First-principles data

RuTa3 [Pm-3n], neutral N in an interstitial position (N_i), calculated in a cell of 32 atoms by HSE06 -> electronic density of states near the Fermi level (within about 0.4 eV) 0.431 states/eV per atom
ZnSr4 [Pm-3m] by BEEF-vdW -> electronic density of states near the Fermi level (within about 0.4 eV) 1.365 states/eV per atom
A15 V3Sb [Pm-3n], substitutional In on the Sb site (In_Sb), 1 out of 8 by r2SCAN+SOC -> electronic density of states near the Fermi level (within about 0.4 eV) 0.884 states/eV per atom
Au7Zn [Fm-3m], Hg substituting for Zn, 1 in 4 by SCAN+rVV10 -> electronic density of states near the Fermi level (within about 0.4 eV) 0.305 states/eV per atom
HfSbSe4 [C2/m] by r2SCAN+D3(BJ)-ATM -> electronic density of states near the Fermi level (within about 0.4 eV) 0.287 states/eV per atom
ScLa3O [Pm-3m] by r2SCAN -> electronic density of states near the Fermi level (within about 0.4 eV) 0.941 states/eV per atom
GaZnAuTi [P-1] by LDA -> electronic density of states near the Fermi level (within about 0.4 eV) 0.566 states/eV per atom
ordered W0.625Mo0.375 [Pmm2], neutral antisite W on the Mo sublattice (WMo) (next to 4 Mo and 4 W), calculated in a cell of 32 atoms by optB88-vdW -> electronic density of states near the Fermi level (within about 0.4 eV) 0.555 states/eV per atom